Calculated properties

| crystal | system | theory | remark | result |
|---|---|---|---|---|
| amorphous HfO2 surface with an OH density of 6.7 nm⁻² | tetrakis(dimethylamido)hafnium adsorbed on a full inhibitor layer of 1,2,4-triazole (bound by triazole + OH* → C2H2N3* + H2O; 4.2 per nm²), less one molecule per cell,, 1.19 nm² periodic slab, gas held at 10 Pa | transition-state theory on optB88-vdW//r²SCAN+rVV10 | not checked against measurements; one patch of a glass that a learned potential made; with estimated vibrations | log10 of the equilibrium fractional coverage by the intact molecule at 250 °C, ignoring reactions -8.2 |
| bare Cu(100) | reaction MoCl5 → MoCl4* + Cl*, 1.01 nm² cell, gas at 10 Pa | transition-state theory on rev-vdW-DF2//r²SCAN+rVV10 | this method missed its lab check on sticking probabilities; the product can fall back, so it assumes a further step that takes 1 s; the saddle may be that of another motion | log10 of the site-normalized net reaction rate in s⁻¹ at 150 °C, with competing channels neglected 3.2; log10 of the site-normalized net reaction rate in s⁻¹ at 250 °C, with competing channels neglected 2.6; log10 of the site-normalized net reaction rate in s⁻¹ at 350 °C, with competing channels neglected 2.3; log10 of the site-normalized net reaction rate in s⁻¹ at 450 °C, with competing channels neglected 2.0 |
| bare Ru(0001) | bis(cyclopentadienyl)cobalt adsorbed on a full inhibitor layer of acetylacetone (enol) (bound by Hacac → C5H7O2* + ½ H2; 2.5 per nm²), 1.57 nm² cell | optB88-vdW//r²SCAN+rVV10 | not checked against measurements | molecular adsorption energy, E(surface + molecule) − E(surface) − E(molecule) -1.11 eV |
| bare TiN(100) | dicarbonyl(methylcyclopentadienyl)(nitrosyl)molybdenum adsorbed on a full inhibitor layer of aniline (bound by aniline → C6H6N* + ½ H2; 4.5 per nm²), less one molecule per cell,, 1.78 nm² cell, gas at 10 Pa | transition-state theory on r²SCAN+rVV10 | not checked against measurements; its electronic state is in doubt; with estimated vibrations | log10 of the equilibrium fractional coverage by the intact molecule at 250 °C, ignoring reactions -7.7 |
| bare W(110) | reaction HfCp2Cl2 → C10H9Cl2Hf* + H* (by C-H scission; HfCp2Cl2 = dichlorobis(cyclopentadienyl)hafnium) at a full inhibitor layer of butanethiol (bound by BuSH → C4H9S* + ½ H2; 6.1 per nm²), 1.48 nm² cell, gas at 10 Pa | transition-state theory on r²SCAN+rVV10 | not checked against measurements; from a constrained structure, not a true saddle; the inhibitors move aside, over an unknown barrier; with estimated vibrations | log10 of the prefactor of the reaction from the adsorbed state in s⁻¹ at 250 °C 12.0; log10 of the forward rate constant from the adsorbed state (s⁻¹) at 250 °C -51.9 |
| amorphous SiO2 surface with an OH density of 4.1 nm⁻² | reaction O-H* + RuCpEt(CO)2 → O-Ru(C5H5)(CO)2* + C2H6 (RuCpEt(CO)2 = dicarbonyl(cyclopentadienyl)(ethyl)ruthenium) at a full inhibitor layer of bis(dimethylamino)dimethylsilane (bound by SiMe2(NMe2)2 + H* → SiC4H12N* + C2H7N; 2.1 per nm²), 1.45 nm² supercell | HSE06-D3(BJ)//r²SCAN+rVV10 | not checked against measurements; a structure isn't fully relaxed; from a constrained structure, not a true saddle; one patch of a glass that a learned potential made; the slab has a lower form | apparent activation energy relative to the separated reactants 3.11 eV; energy barrier with respect to the adsorbed state 3.92 eV; change in transition-state energy due to the inhibitor (inhibited − uninhibited, most favorable site on each) 3.05 eV |